DFT results

Formula  Space group  System  Method  Remark  Result
WSi2  I4/mmm  C11b structure, in tension along [110], other stresses relaxed  r2SCAN  past the first instability in r2SCAN  Cauchy stress at 12.5% tensile strain 37.0 GPa; Cauchy stress at 15% tensile strain 40.0 GPa; Cauchy stress at 17.5% tensile strain 42.0 GPa; Cauchy stress at 20% tensile strain 43.1 GPa; Cauchy stress at 22.5% tensile strain 43.4 GPa; Cauchy stress at 25% tensile strain 43.1 GPa
the gas-phase dissociative ionization e⁻ + RuF3(OH) → RuF3 + OH⁺ + 2 e⁻  -  -  r2SCAN-D4//ωB97X-D3(BJ)  not checked against measurements; a ground state's spin is unsure  thermochemical threshold at 0 K 16.12 eV
Co3Ga16Y4  P4/mmm  r2SCAN structure  PBEsol + Boltzmann transport with a constant mean free path  not checked against measurements  relative resistivity change in a transverse magnetic field (orbital effect, averaged over three axes, B times mean free path of 100 T nm) 2.4 %; relative resistivity change in a transverse magnetic field (orbital effect, averaged over three axes, B times mean free path of 1000 T nm) 76 %; longitudinal orbital MR ratio [ρ(B) − ρ(0)]/ρ(0) at Bℓ = 100 T nm, three-axis mean 1.5 %; longitudinal orbital MR ratio [ρ(B) − ρ(0)]/ρ(0) at Bℓ = 1000 T nm, three-axis mean 24 %
zinc-blende GeSi  -  H(i), an ordered alloy, charge 0, spin 1/2, about C3v symmetry, nucleus: Si with 4 Ge at 2.40 to 2.42 Å, 2.41 Å from the atom with the most spin, mean of 3 alike  r2SCAN on HSE06 geometries  this charge is never the stable one; probably depends on the cell's size; sensitive to the k-mesh  net spin within the atom's Voronoi cell 0.017 electrons
gas-phase ion-pair formation e⁻ + W(OMe)4 → W(OMe)3⁺ + OCH3⁻ + e⁻  -  -  ωB97M-V//ωB97X-D3(BJ)  not checked against measurements  thermochemical threshold at 0 K 8.00 eV
step Al(acac)(CH3)_ads → Al(CH3)_ads + acac_ads on the Al/Rh-terminated RhAl(110) slab  -  acac: acetylacetonate  RPBE//rev-vdW-DF2  -  barrier height from the adsorbed reactant to the transition state 0.82 eV
vacant O site near the boundary between non-crystalline Al2O3 and non-crystalline In3GaZn2O8  -  1.3 Å into the amorphous In3GaZn2O8 from interface 1, total charge +2, reaction: H in the O vacancy + H on a nearby anion → the vacancy + H2  HSE06 + transition-state theory with a kT/h prefactor  one path at one site in one model; not checked against measurements  log₁₀ of the forward reaction rate (s⁻¹) including zero-point energy at 125 °C -1.1; log₁₀ of the forward reaction rate (s⁻¹) including zero-point energy at 400 °C 4.9; log10(k_rev/s⁻¹) with zero-point energy correction at 125 °C 5.4; log10(k_rev/s⁻¹) with zero-point energy correction at 400 °C 8.7
an isolated pair of neutral Zn and Te atoms  -  lowest electronic state found, head-on collision, by centre-of-mass energy  scalar-relativistic CCSD(T)  not checked against measurements  internuclear separation at closest approach for E = 1 eV 1.940 Å; internuclear separation at closest approach for E = 3 eV 1.816 Å; internuclear separation at closest approach for E = 10 eV 1.606 Å; internuclear separation at closest approach for E = 30 eV 1.371 Å; internuclear separation at closest approach for E = 100 eV 1.106 Å; internuclear separation at closest approach for E = 300 eV 0.882 Å
CoSi2  Fm-3m  gold hopping between interstitial positions  PBEsol on r2SCAN geometries  not checked against measurements; a lower, disordered structure isn't counted  migration barrier in all three dimensions 3.11 eV; formation energy of the highest transition state for Au migration, referenced to bulk Au 4.38 eV
cuprostibite (Cu2Sb)  -  r2SCAN structure  r2SCAN+SOC + Boltzmann transport with a constant mean free path  not checked against measurements  relative resistivity change in a transverse magnetic field (orbital effect, averaged over three axes, B times mean free path of 100 T nm) 1.1 %; relative resistivity change in a transverse magnetic field (orbital effect, averaged over three axes, B times mean free path of 1000 T nm) 34 %; longitudinal orbital MR ratio [ρ(B) − ρ(0)]/ρ(0) at Bℓ = 100 T nm, three-axis mean 0.40 %; longitudinal orbital MR ratio [ρ(B) − ρ(0)]/ρ(0) at Bℓ = 1000 T nm, three-axis mean 11 %
cyclo[CHCHCHCHCHCHCHCH] adsorbed on Cu(111)  -  -  RPBE//rev-vdW-DF2  the same calculation in rev-vdW-DF2 missed its lab check  adsorption energy, with more negative values meaning stronger binding 0.15 eV; E_f (vs. CH4(g), H2(g)) 11.65 eV
a-InGaZnO4 (6.9 OH/nm²)  -  MoO2Cl2 adsorbed on a full inhibitor layer of aniline (bound by aniline + OH* → C6H6N* + H2O; 4.3 per nm²), less one molecule per cell,, 1.16 nm² cell  transition-state theory on rev-vdW-DF2//r2SCAN+rVV10  not checked against measurements; one patch of a glass that a learned potential made; the slab has a lower form; with estimated vibrations  Ea(molecular desorption, 400 °C) in the Arrhenius rate law 0.68 eV; common logarithm of k_des in s⁻¹ for the molecularly adsorbed species leaving intact at 250 °C 10.4; common logarithm of k_des in s⁻¹ for the molecularly adsorbed species leaving intact at 400 °C 11.9; common logarithm of k_des in s⁻¹ for the molecularly adsorbed species leaving intact at 550 °C 12.8
a-In–Ga–Zn–O with cation ratio In:Ga:Zn = 10:1:1  -  O atom (bonded to 3 In and 1 Zn; 2.83 Å from the defect) at an O vacancy (charge +2; the missing O was bonded to 2 In and 1 Zn; nearest metals In at 2.1 Å, Zn at 2.2 Å, In at 2.6 Å, In at 3.3 Å and In at 3.4 Å)  HSE06 on r2SCAN geometries  such values missed their lab check; a learned potential made the glass  nuclear quadrupole coupling constant C_Q of ¹⁷O 1.67 MHz
reaction Ta(N(CH3)2)3(NH)* → Ta(HN(CH3)2)(N(CH3)2)2N* on N-terminated ε-TaN(10-11)  -  -  r2SCAN+rVV10//rev-vdW-DF2  the same calculation in rev-vdW-DF2 missed its lab check  barrier height from the adsorbed reactant to the transition state 1.39 eV
amorphous SiO2 with 4.1 OH per nm²  -  reaction O-H* + Si(nPr)Cl3 → O-Si(nPr)Cl2* + HCl (first ligand exchange), 1.45 nm² cell  r2SCAN+rVV10  one patch of a glass that a learned potential made  lower bound on the magnitude of the imaginary frequency at the transition state 37 cm⁻¹
gaseous CF2Cl2  -  name: dichlorodifluoromethane  B2GP-PLYP-D3(BJ)//ωB97X-D3(BJ)  -  VIE 12.08 eV; adiabatic IE 11.60 eV
NTi  Fm-3m  in hydrostatic tension  PBEsol  past the first instability in r2SCAN  stress under hydrostatic tension at 18% mean linear strain 50.7 GPa; stress under hydrostatic tension at 20% mean linear strain 50.0 GPa; stress under hydrostatic tension at 22% mean linear strain 48.8 GPa
F_O in amorphous In-Ga-Zn-O (In:Ga:Zn = 1:3:2)  -  at an O site originally bonded to Ga at 1.86 Å, Ga at 1.89 Å, In at 2.19 Å, Fermi level at the conduction band minimum, against ½F2 and ½O2  HSE06 (relaxed in HSE06)  a learned potential made the glass; not checked against measurements; one site in one model  defect formation energy E^f[X^q] for q = +1 -0.19 eV
α-Al2O3  -  Va(O)-Si(Al), in its lowest form at each charge  r2SCAN  the supercell may bias an open shell's anisotropy; not checked against measurements  slope of defect formation energy vs. (001) biaxial tensile strain, charge state -2, Fermi level at VBM -537 meV/%; dE_f/dε for uniaxial stress ∥ [100] (ε > 0 in tension, q = -2, EF = E_VBM, min. over orientations) -260 meV/%; formation energy change per unit tensile strain under [100] uniaxial stress, highest value over orientations, q = -2, EF at the valence band maximum -80 meV/%
a free-standing (111) film of 5 cation layers cut from monoclinic (P21/c) HfO2  -  with 1 NH3 taken up on each face per 49 Å² cell  r2SCAN+rVV10  not checked against measurements; sensitive to the arrangement of H; the k-mesh can miss a band edge  χ (bulk CBM, two-surface average) 1.58 eV
Si(110):H (1 H per top Si)  -  etch step (*Si)(*SiH)2SiH + HBr(g) → (*Si)(*SiH)2SiBr + H2(g) (HBr replacing H), 1.25 nm² cell  r2SCAN+rVV10  its k-points omit Γ, so the gap may be too wide  vacuum-referenced highest occupied eigenvalue of the slab prior to the step -5.31 eV; pre-reaction lowest unoccupied energy level of the slab with respect to vacuum -3.23 eV; E_HOMO of the reacted slab (E_vac = 0, any gas product removed) -5.47 eV
Ge dangling bond back-bonded to three Ge atoms near the Al2O3/Ge(001) interface  -  0.7 Å into the Ge from interface 1, the upper (001) face of Ge against Al2O3, total charge +1, reaction: among the atoms of Ge-H + H in a bond of the channel, a step that breaks Ge-Ge, Ge-H, Ge-O and Ge-H and forms Ge-Ge, Ge-O and O-H  HISS  one path at one site in one model; an end point may not be fully relaxed; the start is hardly a minimum; the path dips below its end; not checked against measurements  ΔE_rxn -1.90 eV
ZrN  Fm-3m  dissolved Ru, rich limits set by the pure elements or spontaneous vacancies, ignoring other compounds  RPBE on r2SCAN geometries  not checked against measurements  activation energy for interstitial diffusion at equilibrium under Zr-rich conditions, referenced to the most stable site 4.72 eV; activation energy for interstitial diffusion at equilibrium under N-rich conditions, referenced to the most stable site 6.21 eV
vacant O site near the boundary between non-crystalline Al2O3 and non-crystalline InGaZn4O7  -  0.7 Å into the amorphous Al2O3 from interface 1, total charge +2, reaction: H in the O vacancy + H on a nearby anion → the vacancy + H2  r2SCAN  one path at one site in one model; not checked against measurements  Ea,rev 0.64 eV
La-substituted wurtzite Al0.67Sc0.33N (16.7% cation-site substitution)  -  (0001) film at +1% biaxial strain, one quasi-random Al24Sc16La8N48 cell  PBEsol  not checked against measurements  a-axis lattice parameter 3.454 Å; c-axis lattice parameter 5.063 Å
B at the Σ3 (111)[1-10] symmetric tilt grain boundary in bcc Mo  -  interstitial, 2.91 solute atoms per nm²  PBEsol + Landauer transport  the same calculation in r2SCAN missed its lab check on pure metals' clean boundaries  RA_doped − RA_clean 0.006 fΩ m²; AR 0.775 fΩ m²; mean electron reflection probability 49.3 %; conductance per area from the Landauer formula 0.6355 ×10¹⁵ S/m²
wurtzite AlN  -  H(i)-Va(N), charge +2, C3v symmetry  RPBE at r2SCAN's lattice  the H fills the vacancy  ⟨d(H–Al)⟩ over 3 Al neighbors of the defect H 2.016 Å
gas-phase dissociative ionization e⁻ + InMe2(NiPr2) → InMe(NiPr2)⁺ + CH3 + 2 e⁻  -  -  B2GP-PLYP-D3(BJ)//ωB97X-D3(BJ)  not checked against measurements  thermochemical threshold at 0 K 8.13 eV
otherwise H-covered Ge(110)  -  band of the umbrella of CH3 bonded to Si (one mode per cell) at the reacting site after the step SiH3CH3(g) → SiH2CH3* + H* (at two bonded surface atoms (bare Ge and bare Ge)), 1.4 nm² cell  r2SCAN+rVV10  not checked against measurements; this method's intensities are noisy on Si and Ge, and weak ones by twofold or more; the product may have lower forms  IR intensity per cell from the dynamic dipole normal to the surface 4.5 km/mol
CrB-type ScSi  Cmcm  -  optB88-vdW//rev-vdW-DF2  -  heat of formation at 298 K from harmonic phonons -0.817 eV per atom
electron-induced dipolar dissociation of gaseous GaH(OH) into H⁻ and Ga(OH)⁺  -  -  B2GP-PLYP-D3(BJ)//ωB97X-D3(BJ)  not checked against measurements  thermochemical threshold at 0 K 10.05 eV
oxidation of the Si-Si bond in the silicon cluster model SiF3-SiH3 by H2O2 in aqueous solution  -  3 further explicit waters, etchant at 1 mol/L, multistep oxidation  LC-ωPBE-D3(BJ)/SMD//B3LYP-D4  this method missed its lab check  largest free energy barrier at 25 °C measured from the reactants or any preceding minimum 80.8 kJ mol⁻¹; log10 of the reaction rate per bond in 1/s from the Eyring equation at 25 °C with 1 M etchant -1.4